{"compound": "amorphous Ga-Zn-O with Ga:Zn = 1:2", "system": "Ga atom (with a share of the trapped electrons; neighbours O at 1.84, 1.88 and 1.92 Å; nearest metal Zn at 2.53 Å; 1.54 Å from the defect) at an O vacancy (charge 0; the missing O was bonded to 2 Ga and 2 Zn; nearest metals Ga at 1.5 Å, Zn at 1.5 Å, Ga at 1.9 Å, Zn at 2.9 Å and Ga at 3.5 Å)", "method": "r2SCAN", "remark": "such values missed their lab check; a learned potential made the glass; the sign means little, as η is near 1", "quadrupole coupling C_Q of ⁷¹Ga [MHz]": 14.2, "field-gradient asymmetry η": 0.88}
{"compound": "CdTe", "space_group": "F-43m", "system": "in shear on (001) along [100], other stresses relaxed", "method": "r2SCAN", "shortest Cd-Te distance (among the unstrained crystal's neighbours, at the highest stress) [Å]": 2.84, "longest Cd-Te distance (among the unstrained crystal's neighbours, at the highest stress) [Å]": 2.92}
{"compound": "H-covered Si0.5Ge0.5(100) surface (2×1, 1 H on each dimer atom)", "system": "etch step F2(g) → F (on a further Si) + F (on the site's own Ge), with the surface's Si-Ge and Ge-Si parted, and Si-Ge formed (the first reaction of F2 near the Ge-Ge back bond of (*Ge)(*Si)(*SiH)GeH), at a site with one Ge that starts bonded to H at 1.54, Si at 2.40, Si at 2.46 and Ge at 2.44 Å, 1.22 nm² cell", "method": "r2SCAN+rVV10", "remark": "its k-points omit Γ, so the gap may be too wide; one random arrangement of the alloy", "highest occupied level of the slab (before the step, relative to vacuum) [eV]": -5.06, "lowest unoccupied level of the slab (before the step, relative to vacuum) [eV]": -3.38}
{"compound": "short-circuited RuAl(110)/Hf0.5Zr0.5O2(001)/RuAl(110) capacitor with a ferroelectric Pca2_1 film", "system": "8 cation layers, ordered alloy, CsCl-structure RuAl lattice-matched to the film, abrupt monodomain, P measured from cubic fluorite, top interface with an extra 1/2 F per outermost cation, polarization directed away from the top interface", "method": "r2SCAN+rVV10", "remark": "not checked against measurements; includes any change in the interface's reconstruction", "energy change from the stoichiometric interface (relative to F2 at 0 K, uncorrected) [eV per F added]": -3.85}
{"compound": "CoH(PF3)4 adsorbate on the Co/Si-terminated CoSi(100) slab with a pre-existing Si adlayer of 14.1 atoms nm⁻²", "system": "surface cell area 1.56 nm²", "method": "optB88-vdW//rev-vdW-DF2", "remark": "the same calculation in rev-vdW-DF2 missed its lab check on clean surfaces", "adsorption energy (negative if bound) [eV]": -0.85, "change in adsorption energy from the clean surface (positive if weaker) [eV]": 0.09}
{"compound": "Ge(111), with one Br on each top Ge atom", "system": "etch step (*Ge)3GeBr + H2O(g) → (*Ge)3Ge(OH) + HBr(g) (H2O replacing Br), 1.25 nm² cell", "method": "r2SCAN+rVV10", "length of the new Ge-O bond in the product [Å]": 1.78}
{"compound": "reaction Cu(P(CH3)3)(Cp)* → Cu(cyclo[CCHCHCHCH])(P(CH3)3)* + H* on Al-terminated θ-CuAl2(001) precovered with 16.4 H per nm²", "system": "surface cell area 1.83 nm²", "method": "RPBE//rev-vdW-DF2", "remark": "the surface itself rearranges; the layer rearranges into a higher form than its reference, and a lower one may exist; may include a further rebuilding of the surface; the reactant is unbound in this method, so this means little", "activation barrier from the adsorbed reactant [eV]": 1.54}
{"compound": "I-terminated Si(100)-(2×1) (one I per dimer atom)", "system": "etch step F2(g) → F (on a further I) + F (on a further I), with none of the surface's bonds parted, and I-I formed (the first reaction of F2 near the Si-Si dimer bond of (*Si)2(*SiI)SiI), 1.18 nm² surface cell", "method": "HSE06-D3(BJ)//r2SCAN+rVV10", "remark": "includes the strain of a crowded layer; its k-points omit Γ, so the gap may be too wide", "computed gap of the thin slab with its surface states (before the step) [eV]": 1.84, "highest occupied level of the slab (before the step, relative to vacuum) [eV]": -5.86, "lowest unoccupied level of the slab (before the step, relative to vacuum) [eV]": -4.01, "computed gap of the thin slab with its surface states (with the products adsorbed) [eV]": 1.57}